Computed values

With PBE+D3(BJ), we obtain for antimony replacing tungsten (next to 6 Se) in WSSe [P-6m2] (substituted fraction x = 1/12) (remark: doubtful) a net spin moment of the cell of 0.193 μB and a largest spin moment on one atom of 0.047 μB.
With WC, we obtain for a neutral Cd vacancy (next to 1 S and 3 Se) in Cd4S2SeTe [R3m] (32-atom cell) a net spin moment of the cell of 0.031 μB and a largest spin moment on one atom of 0.046 μB.
With PBE+D3(BJ), we obtain for rhenium replacing molybdenum (site 3 of 4) in ordered MoS1.75Se0.25 [Pm] (substituted fraction x = 1/8) (remark: doubtful) a net spin moment of the cell of 0.143 μB and a largest spin moment on one atom of 0.055 μB.
With DFT-PBEsol, we obtain for indium replacing silicon in ZnSiO3 (zinc metasilicate) [Ibam] (12.5% In doping) (remark: doubtful: the moment doesn't fit the electron count, so bands are partly filled on this k-mesh) a net spin moment of the cell of 0.845 μB and a largest spin moment on one atom of 0.180 μB.
With WC, we obtain for C substituting for N (site 2 of 2) in beta-Si3N4 [P63/m] (6.25% C) a net spin moment of the cell of 1 μB and a largest spin moment on one atom of 0.682 μB.
With PBE+D3(BJ), we obtain for indium replacing lead in La2PbSnO6 [R-3] (substituted fraction x = 1/4) a net spin moment of the cell of 0.998 μB and a largest spin moment on one atom of 0.324 μB.
With optB86b-vdW, we obtain for phosphorus replacing silicon (site 6 of 9) in ordered Ge0.25Si0.75 [P3m1] (2.78% P doping) (remark: doubtful: the moment doesn't fit the electron count, so bands are partly filled on this k-mesh) a net spin moment of the cell of 0.728 μB and a largest spin moment on one atom of 0.025 μB.
Calculations on a neutral arsenic vacancy in WZ aluminium arsenide (cell size N_atoms = 48) with PBE+D3 yield a net spin moment of the cell of 0.994 μB and a largest spin moment on one atom of 0.528 μB.
With DFT-r2SCAN, we obtain for antimony replacing tin (4-fold site) in Sn3N4 (tritin tetranitride) [I41/amd] (substituted fraction x = 1/12) (remark: doubtful) a net spin moment of the cell of 0.222 μB and a largest spin moment on one atom of 0.039 μB.
Calculations on As substituting for S (site 4 of 4) in Ga2SeS [P3m1] (1 in 12) with DFT (LDA) (remark: doubtful) yield a net spin moment of the cell of 0.000 μB and a largest spin moment on one atom of 0.000 μB.
Calculations on gallium replacing tin (site 2 of 2) in TiSn2S3Se3 [P3m1] (substituted fraction x = 1/8) with DFT (LDA) (remark: doubtful) yield a net spin moment of the cell of 0.373 μB and a largest spin moment on one atom of 0.081 μB.
Calculations on a neutral Se vacancy in HfSSe [P-3m1] (24-atom cell) with HSEsol (remark: doubtful) yield a net spin moment of the cell of 0.000 μB.
With SCAN, we obtain for silver replacing zinc in ordered Cd0.75Zn0.25S0.75Se0.25 [Pm] (substituted fraction x = 1/4) (remark: doubtful: the moment doesn't fit the electron count, so bands are partly filled on this k-mesh) a net spin moment of the cell of 0.801 μB and a largest spin moment on one atom of 0.132 μB.
With DFT-PBEsol, we obtain for carbon replacing nitrogen (site 2 of 4) in ordered AlTa0.5Nb0.5N2O [P1] (12.5% C doping) a net spin moment of the cell of 1 μB and a largest spin moment on one atom of 0.730 μB.
Calculations on a neutral manganese vacancy in monoclinic Li2MnO3 (cell size N_atoms = 36) with DFT-PBEsol (remark: doubtful: the moment doesn't fit the electron count, so bands are partly filled on this k-mesh) yield a net spin moment of the cell of 0.727 μB and a largest spin moment on one atom of 2.264 μB.
Calculations on a neutral phosphorus vacancy (next to 3 B and 1 Ga) in GaBP2 [P3m1] (cell size N_atoms = 36) with DFT-PBEsol yield a net spin moment of the cell of 0.918 μB and a largest spin moment on one atom of 0.085 μB.